Computed values

AM05 predicts that ZnNiO2 (P-4m2) (remark: not the ground state) has a magnetic moment per atom of 0.00 μB per atom. DFT-PBE predicts that Ga3ScMg2O8 (Cm) (biaxially strained by +0.75% in the (001) plane) has a mean atomic volume of 11.4 Å3/atom.